DFT results

At the r2SCAN meta-GGA level, Be on Zr's site in ZrSi2 (Cmcm) shows a Be Bader charge of 1.53 e, an atomic magnetic moment of beryllium of 0 μ_B, a relaxation volume of -2.8 Å^3 and a d_min(Be-Si) of 2.27 Å.